We ran HSE06 hybrid DFT on triclinic CaNbO4 [P-1, no. 2] and found that its calculated minimum vertical gap between the valence and conduction bands is 4.76 eV and its calculated SOC-corrected band gap is 4.70 eV.